| formula | system | theory | remark | length of the breaking Nb-Cl bond in the transition state [Å] | Cl···H distance in the TS geometry (bond making) [Å] | absolute value of the transition-state imaginary frequency, frozen slab [cm⁻¹] | net Bader charge of the adsorbate at the transition state [e] | ZPVE correction to the forward barrier height [eV] |
|---|---|---|---|---|---|---|---|---|
| the reaction Nb(CH3)3Cl2* + H* → Nb(CH3)3Cl* + HCl* on Si-terminated NbSi2(10-12) precovered with 9.8 H per nm² | 1.53 nm² cell | rev-vdW-DF2 | the layer rearranges into a higher form than its reference, and a lower one may exist; the barrier may be too low, as DFT didn't follow the whole path; DFT didn't follow the whole path | 2.77 | 1.40 | 21 | -0.78 | -0.04 |